Simulation summary

formula	symmetry	system	theory	HSE06-BTE ⟨κ_l⟩ at 300 K [W/(m·K)]	LTC in the most thermally resistive direction at 300 K from the phonon Boltzmann equation at the HSE06 level [W/(m·K)]	ratio of κ_L along the most conductive direction to that along the least conductive at 300 K (Boltzmann transport, HSE06)	mean frequency-normalised phonon linewidth at 300 K from HSE06 Boltzmann transport [%]	κ_C/(κ_P + κ_C) at 300 K (phonon BTE, HSE06) [%]
ZnIr2Se4	Fd-3m	temperature: 300	Boltzmann equation in the hybrid HSE06	19.83	19.83	1.00	0.95	0.97